Computed values

Ir(111) with a quarter monolayer of O adsorbed at fcc hollows in a (2×2) pattern, F atom (bonded to C; one of 5 alike) of intact adsorbed hexafluorobutadiene, 0.98 nm⁻² coverage
functional: RPBE ΔSCF on r2SCAN+rVV10 geometries
remark: not checked against measurements; at best metastable, as a reacted form is lower; a bond of the surface opens
core-level F 1s binding-energy shift (relative to F bonded to C in gaseous C4F6, a mean over 5 such atoms, after adding the adsorbate-free surface's work function): -2.67 eV

AlN(0001) with 3/4 ML of F (1 ML = one per top-layer Al atom), N atom (bonded to 2 C, and to Al of the surface) of intact adsorbed pyridine, 1.00 nm⁻² coverage
functional: r2SCAN on r2SCAN+rVV10 geometries
remark: the slab has an unscreened polarization field; a bond of the surface opens
Bader charge of N (ground state): -1.51 e
Bader charge of N (with the core hole, counting its charge): -1.30 e
adsorbate's gain of Bader electrons with the core hole (which overstates the charge transfer): 0.15

gas-phase reaction Zr(SiMe3)(OMe)3 → Zr(OMe)3 + SiMe3
functional: a collision-limit estimate on ωB97M-V//PBE0-D3(BJ)
remark: not checked against measurements
log10 of an upper bound on the high-pressure rate constant in s⁻¹ (400 °C): 0.0

a-SiOₓ (x = 1.5, Si44O66 model), one NH3 molecule, at one cell's bottleneck, in a ring of 10 Si and 4 O atoms, centred 1.7 Å from the nearest atom of the undisturbed glass, closest contact H to O 1.98 Å, at the transition state
functional: r2SCAN+rVV10
remark: the glass is a bond-switching model; for the intact gas, which may also react with the glass; a lower path may be missing
Bader charge of the molecule: 0.02 e
longest bond length in the molecule: 1.027 Å
largest displacement of an atom of the glass: 0.84 Å
strain energy of the glass: 1.52 eV